We ran HLE16 on monoclinic PtSeBr in C2/m and found that its electron effective mass m* is 0.73 m₀.
We ran LDA on trigonal MgPbZn4Te6 in P3m1 and found that its electron effective mass m* is 0.74 m₀.
When cubic Cs2PbHgCl6 in Fm-3m is calculated with LDA, the electron effective mass m* is 0.28 m₀.
When Al8PAs5Sb2 in R3m (+1% biaxial strain in the (11-20) plane) is calculated with r²SCAN, the electron effective mass m* is 0.35 m₀.
We ran r²SCAN on cubic SrNiYTaO6 in F-43m (remark: doubtful: two programs disagree under PBEsol) and found that its electron effective mass m* is 0.73 m₀.
We ran HSE06+D3 on monoclinic H3PO4 in Cm (under 2 GPa pressure) and found that its electron effective mass m* is 0.50 m₀.
When orthorhombic SnSi2O6 in C222 (biaxially strained by +2.4% in the (001) plane) is calculated with PBEsol, the electron effective mass m* is 0.62 m₀.
When TlSnGaF6 in P3 is calculated with LDA, the electron effective mass m* is 0.70 m₀.
We ran HSE06 on cubic MgMo5Se8 in F-43m (remark: doubtful) and found that its electron effective mass m* is 0.71 m₀.
We ran PBEsol on triclinic ordered Ca5N2Se0.5S1.5 in P1 and found that its electron effective mass m* is 0.33 m₀.
When triclinic C14H4Br10 in P-1 (under 1 GPa pressure) is calculated with r²SCAN+D3(BJ), the electron effective mass m* is 0.65 m₀.
We ran HSE06 on monoclinic Ag2ZnSnSe3Te in Cm and found that its electron effective mass m* is 0.09 m₀.
We ran PBEsol on an isolated sheet of YI3 (with the lattice vectors of NpI3) and found that its electron effective mass m* is 0.59 m₀.
When triclinic C8H12N4 in P-1 (-2.4% [001] uniaxial strain) is calculated with HSE06+D3, the electron effective mass m* is 2.78 m₀.
When Ba3SrNi4O8 in Imm2 (+1% uniaxial strain along [001], other dimensions held) is calculated with PBEsol (remark: doubtful: the gap is so narrow that the bands may be inverted), the electron effective mass m* is 1.90 m₀.
We ran EV93 on tetragonal AuAlSnSe4 in I-4 and found that its electron effective mass m* is 0.22 m₀.